| Crystal | System | Method | Remark | Orders of magnitude by which uptake on Pt(111) is faster than on SiO₂ at 150 °C | Orders of magnitude by which uptake on Pt(111) is faster than on SiO₂ at 250 °C | Orders of magnitude by which uptake on Pt(111) is faster than on SiO₂ at 350 °C |
|---|---|---|---|---|---|---|
| pristine Pt(111) compared to a-SiO₂ with a surface OH density of 4.1 per nm² | initial uptake of dicarbonyl(methylcyclopentadienyl)(nitrosyl)molybdenum with no inhibitor, precursor at 10 Pa | transition-state theory on rev-vdW-DF2//r2SCAN+rVV10 (no better than guessing on published processes) | this method missed its lab check on sticking probabilities; first steps on ideal surfaces, not a film's selectivity; one patch of a glass that a learned potential made; the slab has a lower form; this approach missed its lab check on selectivity; uptake on Pt(111) may be too high | 15.3 | 13.4 | 12.0 |